2H-Si0.5Ge0.5, -2.4% uniaxial strain along [0001] by PBE → softest optical mode frequency at q = 0 (negative if unstable) 61.03 cm-1
tetragonal NiCuAl2 (P4/mmm), +3% uniaxial strain along [001], other dimensions held by PBEsol → softest optical mode frequency at q = 0 (negative if unstable) 139.8 cm-1
orthorhombic ordered Ba1.5Sr0.5TiO4 (Amm2) by MACE-MPA-0 (machine-learned potential) → softest optical mode frequency at q = 0 (negative if unstable) -134.4 cm-1
CuAu-ordered GaAs0.5P0.5 (P-4m2) by PBE → softest optical mode frequency at q = 0 (negative if unstable) 87.08 cm-1
rhombohedral AgLiSb2F12 (R-3m) by PET-MAD-S 1.6+D3(BJ) (machine-learned potential) → softest optical mode frequency at q = 0 (negative if unstable) -57.07 cm-1
InAlO3 (Pm-3m), on the lattice of LaAlO3 by MACE-MPA-0 (machine-learned potential) → softest optical mode frequency at q = 0 (negative if unstable) -168.3 cm-1
tetragonal C3Si (P-4m2), -2% biaxial strain in the (001) plane by PBEsol → softest optical mode frequency at q = 0 (negative if unstable) 470.5 cm-1, mean clamped-ion dielectric constant 7.283
monoclinic In2Ga3AlN6 (Pm) by PET-OMat-S (machine-learned potential) → softest optical mode frequency at q = 0 (negative if unstable) 91.54 cm-1
monoclinic Mg2ZnO3 (C2/m), -1% biaxial strain in the (001) plane by PBEsol → softest optical mode frequency at q = 0 (negative if unstable) 140.3 cm-1, mean clamped-ion dielectric constant 3.757, polarization-averaged long-wavelength refractive index 1.938
trigonal ordered GaTe0.25Se0.5S0.25 (P3m1), -1.2% biaxial strain in the (0001) plane by PBE+D3(BJ) → softest optical mode frequency at q = 0 (negative if unstable) 19.85 cm-1
tetragonal Pb2ZrSnO6 (P4mm) by MACE-MPA-0 (machine-learned potential) → softest optical mode frequency at q = 0 (negative if unstable) -54.25 cm-1
cubic CoAl3 (Pm-3m), -1.5% uniaxial strain along [111] by r²SCAN → softest optical mode frequency at q = 0 (negative if unstable) 157.1 cm-1
tetragonal lithium indate, -1.2% biaxial strain in the (001) plane by PBEsol → softest optical mode frequency at q = 0 (negative if unstable) 119.1 cm-1, mean clamped-ion dielectric constant 4.340, polarization-averaged long-wavelength refractive index 2.083, optical birefringence (extraordinary minus ordinary) 0.002
monoclinic indium(II) sulfide (C2/m) by PET-MAD-S 1.6+D3(BJ) (machine-learned potential) → softest optical mode frequency at q = 0 (negative if unstable) 55.42 cm-1
IrSi2 (Fm-3m), +2.4% uniaxial strain along [001], other dimensions held by r²SCAN → softest optical mode frequency at q = 0 (negative if unstable) 254.5 cm-1
trigonal ordered Hf2.5Zr0.5CN2 (P-3m1) by MACE-MPA-0 (machine-learned potential) → softest optical mode frequency at q = 0 (negative if unstable) 66.07 cm-1